BiAsSeTe2 (P2/m) by r²SCAN+D3(BJ) => mean separation ⟨d⟩ between arsenic and its 6 closest neighbors 2.900 Å
Te4AsP3Se2 (Cm) by r²SCAN+D3(BJ) => mean separation ⟨d⟩ between arsenic and its 6 closest neighbors 2.779 Å, mean separation ⟨d⟩ between phosphorus and its 6 closest neighbors 2.764 Å
Ga4Al2Sb5As (C222) by r2SCAN => mean separation ⟨d⟩ between arsenic and its 6 closest neighbors 2.806 Å
InGaAl2Sb3As (Cm) by PBEsol => mean separation ⟨d⟩ between arsenic and its 6 closest neighbors 2.678 Å, mean separation ⟨d⟩ between antimony and its 6 closest neighbors 2.916 Å
Ba4Tl3InBiAs3 (Cm) by PBEsol => mean separation ⟨d⟩ between arsenic and its 6 closest neighbors 3.079 Å, mean separation ⟨d⟩ between bismuth and its 6 closest neighbors 3.232 Å